DFT results

According to DFT (r2SCAN), Ir1 Ni5 [C2/m] has a theoretical density of 11.90 g/cm^3, a formation energy with respect to competing phases of 15 meV atom⁻¹, an energy of cohesion of 5.06 eV/atom and a total DOS at the Fermi energy of 1.11 per eV per atom.

According to optB86b-vdW, As2 Pb3 [R-3m] has a theoretical density of 8.82 g/cm^3, a formation energy with respect to competing phases of -15 meV atom⁻¹ and a total DOS at the Fermi energy of 0.20 per eV per atom.

According to DFT (r2SCAN), Al2 Si1 Te1 [Pna21] has a theoretical density of 3.29 g/cm^3, a formation energy with respect to competing phases of 44 meV atom⁻¹ and an energy of cohesion of 3.72 eV/atom.

At the r2SCAN+U level, O7 P2 Ti1 [P21] shows a theoretical density of 2.81 g/cm^3. Experimentally, O7 P2 Ti1 (cubic, Pa-3) has a density of 3.106 g/cm³ (x-ray data).

At the DFT (r2SCAN) level, MnGe [P213] shows a theoretical density of 7.40 g/cm^3, a formation energy with respect to competing phases of 88 meV atom⁻¹, an energy of cohesion of 3.62 eV/atom and a total DOS at the Fermi energy of 0.41 per eV per atom.

According to r2SCAN+rVV10, Ag6 Mg1 S4 [P42/nmc] has a theoretical density of 5.86 g/cm^3, a formation energy with respect to competing phases of 61 meV atom⁻¹ and an energy of cohesion of 3.35 eV/atom.

At the DFT (r2SCAN) level, Mo1 N2 Y1 [Pnma] shows a theoretical density of 7.37 g/cm^3, a formation energy with respect to competing phases of -60 meV atom⁻¹, an energy of cohesion of 6.14 eV/atom and a total DOS at the Fermi energy of 0.08 per eV per atom.

At the DFT (r2SCAN) level, Na1 O6 Sb1 Te1 [P-31c] shows a theoretical density of 5.06 g/cm^3, a formation energy with respect to competing phases of -51 meV atom⁻¹ and an energy of cohesion of 4.01 eV/atom.